Calculations on RaSnO3 [Pm-3m] with HSE06 yield a calculated energy band gap of 2.18 eV.

With HSE06, we obtain for In8W7Se15S7 [No. 147] a calculated Eg^dir of 0.73 eV.

Calculations on BaPrRu4Si2As2 [P4/mmm] with r2SCAN yield a mass density of 7.57 g/cm^3, an E_hull (compound itself excluded from the hull) of 13 meV per atom and a DOS at EF of 0.33 per eV per atom.

With r2SCAN, we obtain for a Ra7Ba25O32(310) slab [No. 221] a specific surface energy of 0.51 J/m².

Calculations on La2Pd5Si2 [P4/mmm] with r2SCAN yield a B0 of 120 GPa.

Calculations on the (0001) surface of TaV2C2 [R-3m] with r2SCAN yield a specific surface energy of 2.34 J/m².

Calculations on SrY2Al2Ge2Te3 [No. 8] with r2SCAN+rVV10 yield a formation energy per atom of -1.07 eV/atom.

Calculations on NbBe3 [No. 166] with r2SCAN+rVV10 yield a formation energy per atom of -0.26 eV/atom.

Calculations on a Sc15VReRu8Pt7(10-11) slab [No. 160] with PBEsol yield a specific surface energy of 2.04 J/m².

Calculations on Sr2LaPt2 [R-3] with r2SCAN yield a mass density of 7.97 g/cm^3, an E_hull (compound itself excluded from the hull) of 33 meV per atom, an E_coh of 4.68 eV/atom and a DOS at EF of 0.64 per eV per atom.

With HSE06, we obtain for Si5O4N4 [No. 26] a calculated Eg^dir of 6.58 eV.

Calculations on Ag5AlTe4 [No. 1] with r2SCAN+rVV10 yield a mass density of 6.72 g/cm^3, an E_hull (compound itself excluded from the hull) of 63 meV per atom and an E_coh of 3.11 eV/atom.

With r2SCAN+D4, we obtain for Nb2Sb3S4 [No. 2] a formation energy per atom of -0.80 eV/atom.

With HSE06+D3, we obtain for TlYSe2 [P-3m1] a magnetic moment of 0.00 μB per atom.

With RPBE, we obtain for Ca5Te3 [I4/mmm] (compare: mixture) a bandgap computed using the RPBE functional of 0.00 eV.

With a learned potential, on slabs that it relaxed and DFT didn't, we obtain for GaGeSi4Se [No. 164] an area-weighted surface energy of the Wulff shape (MLIP-relaxed slabs, no DFT relaxation) of 0.34 J/m², a surface area share of the dominant form in the equilibrium morphology (slabs relaxed by ML potential, not DFT) of 83 %, an equilibrium crystal shape (ECS) flatness (slabs relaxed by ML potential, not DFT) of 9.06, an elongation of the Wulff construction from slabs optimized with a machine learning interatomic potential but not with DFT of 1 and an equilibrium morphology sphericity (slabs optimised by ML potential, not by DFT) of 0.46.

Calculations on Sc12Hf11WN24 [P-6m2] with r2SCAN yield a magnetic moment of 0.00 μB per atom.

Calculations on a WMo2Al8(31-2) slab [No. 12] with r2SCAN yield a specific surface energy of 1.89 J/m².

With the study of a defect (r2SCAN, against HSE06's band edges), we obtain for N on O's site in Ca2GeO4 [Pnma] a mid-gap defect formation energy in the most favourable chemical-potential limit of 2.83 eV.

With r2SCAN+U+rVV10, we obtain for K2WMo2O10 [No. 19] a formation energy per atom of -2.12 eV/atom.

With r2SCAN, we obtain for Co3Ni2Pt [No. 5] a B0 of 223 GPa.

With DD-r2SCANH with spin-orbit coupling, we obtain for Ga3AsS3 [No. 7] a DD-r2SCANH minimum direct gap minus fundamental gap of 0.00 eV.

Calculations on Sr5PbB2N4 [I4/mmm] with r2SCAN+rVV10 yield a magnetic moment of 0.00 μB per atom.

With r2SCAN+rVV10, we obtain for H2SiCO [No. 36] a mass density of 1.99 g/cm^3, an E_hull (compound itself excluded from the hull) of 37 meV per atom and an E_coh of 5.08 eV/atom.